First-principles data

1. complex of added fluorine and a trivalent silicon center (back-bonded to three C) near the interface in SiO₂-covered 4H-SiC(11̄00), 0.3 Å into the 4H-SiC from interface 1: HSE06 (remark: one site in one model; shallow levels aren't counted; a lower structure may be missing) thermodynamically stable charge state over the entire 4H-SiC band gap 0.00 e